Formula & Symmetry & Functional & Remark & Formation enthalpy [eV per atom] & experiment \\
\hline
Ti$_{4}$CoGe$_{3}$ & I4/mcm, tetragonal & HSE06 & doubtful: it includes the strain energy of another functional's geometry & -0.55 & - \\
InAs & P4$_{2}$/mnm, tetragonal & r²SCAN+D3(BJ) & doubtful: it includes the strain energy of another functional's geometry & -0.30 & InAs (F-43m): formation enthalpy -58.6 kJ/mol (298 K) \\
Cu$_{3}$VSTe$_{3}$ & R3m, rhombohedral & r2SCAN & - & -0.41 & - \\
Sr$_{2}$ZnAsSb & Cmc2$_{1}$, orthorhombic & PBEsol & - & -0.89 & - \\
VIr2Te6 & C2/m & r2SCAN & - & -0.38 & - \\
Ni$_{8}$BC$_{3}$ & P422, tetragonal & LDA & doubtful: it includes the strain energy of another functional's geometry & 0.22 & - \\
PdNi$_{5}$ & P$\bar{6}$m2, hexagonal & HSE06 & doubtful: it includes the strain energy of another functional's geometry & -0.02 & - \\
Co3NiSe7S & Cm & PET-OMat-S (machine-learned potential) & doubtful: it includes the strain energy of another functional's geometry & -0.29 & - \\